DFT results

Formula & System & Method & Remark & Result \\
\hline
aqueous half-reaction [MoO2F2(H2O)2] + H⁺ + e⁻ ⇌ [MoOF2(OH)(H2O)2] & - & ωB97M-V/C-PCM//B3LYP-D4 with no outer waters & the same calculation in ωB97M-V/SMD missed its lab check; a structure keeps a stray imaginary mode & standard reduction potential vs SHE 0.18 V \\
clean TiN(100) & RuO4 adsorbed on a full inhibitor layer of ethanethiol (bound by EtSH → C2H5S* + ½ H2; 5.0 per nm²), less one molecule per cell,, 1.78 nm² supercell, gas pressure 10 Pa & transition-state theory on r²SCAN+rVV10 & not checked against measurements; with estimated vibrations & log10 of the equilibrium fractional coverage by the intact molecule, ignoring reactions (250 °C) 0.0 \\
gaseous SiH3SiHSiH2SiH3 & - & ωB97M-V//ωB97X-D3(BJ) & not checked against measurements & adiabatic electron affinity 2.36 eV \\
GaN(11-20) clean surface & reaction Ge (adatom) + Ga (top layer) → Ge (top layer) + Ga (adatom) (an adatom's exchange into the top layer), in-plane supercell area 1.14 nm² & RPBE//r²SCAN+rVV10 & not checked against measurements & activation barrier 1.03 eV; reverse barrier 1.55 eV; overall barrier (largest rise from any state to a later one) 1.07 eV \\
aqueous half-reaction [Ru(NH3)2(H2O)4]³⁺ + e⁻ ⇌ [Ru(NH3)2(H2O)4]²⁺ & - & ωB97M-V/SMD//B3LYP-D4 with 12 explicit outer waters & the method's mean absolute error on like measurements is 0.19 V & standard reduction potential vs SHE 0.28 V \\
bare (111)-oriented iridium surface & surface Ir atom (bonded to 9 Ir, and to O of the adsorbate; 0.1 Å above the adsorbate-free surface's top heavy atom; one of 2 alike) beside intact adsorbed O2, coverage 0.98 × 10¹⁴ cm⁻² & r²SCAN+rVV10 & - & shortest bond length Ir-Ir 2.68 Å; longest bond length Ir-Ir 2.78 Å; bond length Ir-O (to the adsorbate) 1.96 Å \\
amorphous SiO2 with 4.1×10¹⁴ OH/cm² & reaction O-H* + Hf(MeCp)2Me2 → O-Hf(MeCp)2Me* + CH4 (Hf(MeCp)2Me2 = dimethylbis(methylcyclopentadienyl)hafnium) at a full inhibitor layer of acetic acid (bound by AcOH + OH* → C2H3O2* + H2O; 3.4 per nm²), less one molecule per cell,, in-plane cell area 1.45 nm² & optB88-vdW//r²SCAN+rVV10 & not checked against measurements; one patch of a glass that a learned potential made; the slab has a lower form & reaction energy (from the separated reactants to the adsorbed products) -2.71 eV \\
ZnSe & nitrogen dopant on a selenium site, chemical potentials referenced to the elemental phases & rev-vdW-DF2 with HSE06 band edges & not checked against measurements & formation energy with Fermi level in mid gap 1.97 eV; most stable charge with Fermi level in mid gap -1 e \\
polar orthorhombic (Pca21) ZrO2 with Ca on 3.12% of the cation sites and Ta on 6.25% of the cation sites & stress-free, one quasi-random Zr29Ta2CaO64 cell, uniform polarization reversal with oxygen crossing the cation planes, through Pbcm & HSE06 on r²SCAN+rVV10 geometries & not checked against measurements & switching barrier 162.2 meV per formula unit \\
isolated Ru atom on free-standing monolayer 1H-MoS2 stretched biaxially by 6%, with two closest-spaced S vacancies on opposite faces & - & RPBE on r²SCAN+rVV10 geometries & the same calculation in r2SCAN+rVV10 missed its lab check & binding energy (at its deepest site, against the free atom, positive if bound) 5.70 eV; energy relative to the free atom (at the transition state for passing through) -4.94 eV; energy relative to an adatom on the pristine sheet (at its deepest site) -3.12 eV; energy relative to an adatom on the pristine sheet (at the transition state for passing through) -2.36 eV \\
amorphous Ga-Zn oxide (Ga:Zn = 2:1) & Ga atom (neighbours O at 1.82, 1.84 and 1.93 Å; H at 1.60 Å; nearest metal Ga at 2.71 Å; 1.6 Å from the defect) at an O vacancy holding one H (charge 0; as H on metal; the missing O was bonded to 3 Ga; nearest metals Ga at 1.6 Å, Ga at 2.1 Å, Ga at 2.1 Å, Zn at 3.4 Å and Ga at 3.5 Å) & HSE06 on r²SCAN geometries & a learned potential made the glass; this form is never the stable one in HSE06 & net s spin on the atom (in its PAW sphere) 0.039 electrons; net p spin on the atom (in its PAW sphere) 0.043 electrons; net d spin on the atom (in its PAW sphere) 0.004 electrons \\
β-Si3N4 & oxygen–phosphorus complex (O_N–P_Si), charge state -2, at the N site with 3 Si neighbors at 1.73 Å & DFT-r2SCAN & - & Bader charge of N (one atom 1.7 Å from the defect's centre) -2.17 e; Bader charge of N (one atom 1.8 Å from the defect's centre) -2.20 e; Bader charge of N (one atom 2.2 Å from the defect's centre) -2.20 e; Bader charge of Si (one atom 2.8 Å from the defect's centre, the lower in value of 2 sorts there) 3.02 e; Bader charge of Si (one atom 2.8 Å from the defect's centre, the higher in value of 2 sorts there) 3.12 e; Bader charge of Si (mean over 3 atoms 3.0 Å from the defect's centre) 3.09 e \\